With rev-vdW-DF2, we obtain for an adlayer of NO on Al/Co-terminated CoAl(110) (0.91 nm² cell) (remark: not checked against measurements; lies above a mixture of thinner and denser layers in rev-vdW-DF2) an E_ads per adsorbate at 11.0 nm⁻² (average, negative = bound) of -2.13 eV and an E_ads per adsorbate at 16.5 nm⁻² (average, negative = bound) of -1.57 eV.
With RPBE//rev-vdW-DF2, we obtain for CH3/Ir(211) (1.09 nm² of surface per periodic cell) an E_ads per adsorbate at 0.9 nm⁻² (average, negative = bound) of -2.18 eV, an E_ads per adsorbate at 3.7 nm⁻² (average, negative = bound) of -2.07 eV, an E_ads per adsorbate at 5.5 nm⁻² (average, negative = bound) of -1.86 eV, an E_ads per adsorbate at 6.4 nm⁻² (average, negative = bound) of -1.79 eV, an E_ads per adsorbate at 8.2 nm⁻² (average, negative = bound) of -1.65 eV and an E_ads per adsorbate at 9.1 nm⁻² (average, negative = bound) of -1.53 eV.
Calculations on an overlayer of NO species on the ZrSi2(021) slab terminated by Si atoms (bulk axes c < a < b) (0.92 nm² of surface per periodic cell) with r²SCAN+rVV10//rev-vdW-DF2 (remark: not checked against measurements; the surface itself rearranges; at best metastable in rev-vdW-DF2) yield an E_ads per adsorbate at 2.2 nm⁻² (average, negative = bound) of -2.79 eV, an E_ads per adsorbate at 7.6 nm⁻² (average, negative = bound) of -2.57 eV and an E_ads per adsorbate at 10.9 nm⁻² (average, negative = bound) of -2.36 eV.
With optB88-vdW//rev-vdW-DF2, we obtain for CO/Ru(0001) (1.02 nm² of surface per periodic cell) (remark: the surface itself rearranges; at best metastable in rev-vdW-DF2; a forced packing, past saturation) an E_ads per adsorbate at 19.6 nm⁻² (average, negative = bound) of -0.30 eV.
Calculations on C6H6/Mo(111) (1.2 nm² of surface per periodic cell) with RPBE//rev-vdW-DF2 (remark: not checked against measurements) yield an E_ads per adsorbate at 0.8 nm⁻² (average, negative = bound) of -0.43 eV, an E_ads per adsorbate at 1.7 nm⁻² (average, negative = bound) of -0.36 eV, an E_ads per adsorbate at 2.5 nm⁻² (average, negative = bound) of -0.13 eV and an E_ads per adsorbate at 3.3 nm⁻² (average, negative = bound) of 0.46 eV.
Calculations on CH3 adsorbed on Al-terminated γ-TiAl(110) (1.37 nm² of surface per periodic cell) with rev-vdW-DF2 (remark: not checked against measurements; the surface itself rearranges; at best metastable in rev-vdW-DF2; lies above a mixture of thinner and denser layers in rev-vdW-DF2; may be far too high, as forms that rebuild the surface were set aside) yield an E_ads per adsorbate at 13.9 nm⁻² (average, negative = bound) of -1.46 eV.
With r²SCAN+rVV10//rev-vdW-DF2, we obtain for NO/NbSi2(10-12) adlayer system with Si termination (1.53 nm² of surface per periodic cell) (remark: not checked against measurements; the surface itself rearranges; at best metastable in rev-vdW-DF2) an E_ads per adsorbate at 10.4 nm⁻² (average, negative = bound) of -1.97 eV.
With optB88-vdW//rev-vdW-DF2, we obtain for CO(ads) on tetragonal MoSi2(112), Si termination (1.24 nm² of surface per periodic cell) (remark: not checked against measurements; the surface itself rearranges) an E_ads per adsorbate at 6.5 nm⁻² (average, negative = bound) of -0.71 eV, an E_ads per adsorbate at 8.1 nm⁻² (average, negative = bound) of -0.71 eV and an E_ads per adsorbate at 9.7 nm⁻² (average, negative = bound) of -0.64 eV.
With rev-vdW-DF2, we obtain for CH3/W(110) (1.14 nm² of surface per periodic cell) an E_ads per adsorbate at 0.9 nm⁻² (average, negative = bound) of -2.71 eV, an E_ads per adsorbate at 3.5 nm⁻² (average, negative = bound) of -2.73 eV, an E_ads per adsorbate at 5.3 nm⁻² (average, negative = bound) of -2.63 eV, an E_ads per adsorbate at 7.0 nm⁻² (average, negative = bound) of -2.44 eV, an E_ads per adsorbate at 8.8 nm⁻² (average, negative = bound) of -2.29 eV and an E_ads per adsorbate at 10.5 nm⁻² (average, negative = bound) of -2.06 eV.
With rev-vdW-DF2, we obtain for adsorbed NH3 on Si-terminated IrSi(011), with lattice axes ordered b < a < c (1.57 nm² of surface per periodic cell) (remark: not checked against measurements) an E_ads per adsorbate at 0.6 nm⁻² (average, negative = bound) of -1.26 eV, an E_ads per adsorbate at 2.5 nm⁻² (average, negative = bound) of -1.10 eV and an E_ads per adsorbate at 3.8 nm⁻² (average, negative = bound) of -0.89 eV.
Calculations on 1,3-CHD/Rh(211) (1.07 nm² cell, chd: 1,3-cyclohexadiene) with optB88-vdW//rev-vdW-DF2 (remark: not checked against measurements) yield an E_ads per adsorbate at 0.9 nm⁻² (average, negative = bound) of -2.88 eV, an E_ads per adsorbate at 1.9 nm⁻² (average, negative = bound) of -2.87 eV, an E_ads per adsorbate at 2.8 nm⁻² (average, negative = bound) of -2.10 eV and an E_ads per adsorbate at 3.7 nm⁻² (average, negative = bound) of -1.47 eV.
With r²SCAN+rVV10//rev-vdW-DF2, we obtain for C6H6/Al3Ti(110) adlayer system with Al termination (1.87 nm² of surface per periodic cell) (remark: not checked against measurements; a forced packing, past saturation) an E_ads per adsorbate at 3.2 nm⁻² (average, negative = bound) of 0.28 eV.